Simulation summary

a fit to the RPA's screening (on r2SCAN's bands) predicts that ordered Mg<sub>0.75</sub>Zn<sub>0.25</sub>S (P-43m) has an inverse screening radius of 1.21 Å⁻¹.
a fit to the RPA's screening (on r2SCAN's bands) predicts that anticotunnite Li<sub>2</sub>O has an inverse screening radius of 1.38 Å⁻¹.
a fit to the RPA's screening (on r2SCAN's bands) predicts that Mg<sub>2</sub>CdO<sub>3</sub> (P-3m1) has an inverse screening radius of 1.45 Å⁻¹.
a fit to the RPA's screening (on r2SCAN's bands) gives Li3MoO4 (P-1) an inverse screening radius of 1.40 Å⁻¹.
a fit to the RPA's screening (on r2SCAN's bands) gives ordered Mg<sub>0.4</sub>Zn<sub>0.6</sub>Se<sub>0.2</sub>S<sub>0.8</sub> (I-4m2) an inverse screening radius of 1.23 Å⁻¹.
a fit to the RPA's screening (on r2SCAN's bands) predicts that CdAlBiTe (R3m) has an inverse screening radius of 1.11 Å⁻¹.
a fit to the RPA's screening (on r2SCAN's bands) gives BaCa<sub>2</sub>(AsO<sub>4</sub>)<sub>2</sub> (R-3) an inverse screening radius of 1.43 Å⁻¹.
a fit to the RPA's screening (on r2SCAN's bands) predicts that ordered Sr<sub>0.5</sub>Ca<sub>0.5</sub>P (P-62m) has an inverse screening radius of 1.21 Å⁻¹.
a fit to the RPA's screening (on r2SCAN's bands) predicts that Cu<sub>3</sub>TaSe<sub>2</sub>S<sub>2</sub> (Cmm2) has an inverse screening radius of 1.26 Å⁻¹.
a fit to the RPA's screening (on r2SCAN's bands) gives Na<sub>3</sub>GeTaSi<sub>3</sub>O<sub>12</sub> (Ia-3) an inverse screening radius of 1.40 Å⁻¹.
a fit to the RPA's screening (on r2SCAN's bands) predicts that kesterite Ag2ZnGeS4 (I-4) has an inverse screening radius of 1.27 Å⁻¹.
a fit to the RPA's screening (on r2SCAN's bands) predicts that GaAl<sub>2</sub>N<sub>3</sub> (Cmc2<sub>1</sub>) has an inverse screening radius of 1.40 Å⁻¹.
a fit to the RPA's screening (on r2SCAN's bands) gives Ag<sub>3</sub>Bi<sub>7</sub>S<sub>12</sub> (C2/m) an inverse screening radius of 1.23 Å⁻¹.
a fit to the RPA's screening (on r2SCAN's bands) predicts that zinc blende CaSe has an inverse screening radius of 1.12 Å⁻¹.
a fit to the RPA's screening (on r2SCAN's bands) predicts that Li<sub>3</sub>VS<sub>4</sub> (I-42m) has an inverse screening radius of 1.19 Å⁻¹.
a fit to the RPA's screening (on r2SCAN's bands) gives SrGe<sub>2</sub> (Pnma) an inverse screening radius of 1.17 Å⁻¹.